(11-20) rhombohedral ZnAlSbTe surface (space group R3m), slab: large by the study of adsorption in HSE06+D4 (starting from r2SCAN's structures) -> E_ads of NH3 (HSE06+D4) -1.60 eV
(111) cubic ordered In1.5Ga0.5O3 surface (space group Ia-3), slab: large by the study of adsorption in HSE06+D4 (starting from r2SCAN's structures) -> E_ads of NH3 (HSE06+D4) -1.04 eV